Simulation summary

[GGA-PBEsol] LuBi(BO3)2 in Pc, No. 7: formation energy = -2.50 eV per atom